Sr3NbFe2O9 (space group P-3m1), neutral Nb-on-Sr antisite (site 2 of 2), 45-atom cell, from the pure elements
functional: r²SCAN
remark: doubtful
formation energy E<sub>f</sub>: 1.15 eV

hexagonal BaCu<sub>2</sub>Pt<sub>3</sub> (space group P6/mmm), neutral hydrogen interstitial, relative to the pure elements, supercell of 36 atoms
functional: PET-MAD-S 1.6 (machine-learned potential)
formation energy E<sub>f</sub>: 0.14 eV

monoclinic Al<sub>3</sub>GaIn<sub>2</sub>N<sub>6</sub> (space group Pm), neutral vacant nitrogen site (site 2 of 6), relative to the pure elements, supercell of 24 atoms
functional: r²SCAN
formation energy E<sub>f</sub>: 3.51 eV

monoclinic ordered Sn<sub>0.125</sub>Si<sub>0.875</sub> (space group P2<sub>1</sub>/m), neutral fluorine interstitial, Si-rich environment, 32 atoms per supercell
functional: TM
remark: doubtful: it includes the strain energy of another functional's geometry
formation energy E<sub>f</sub>: -2.56 eV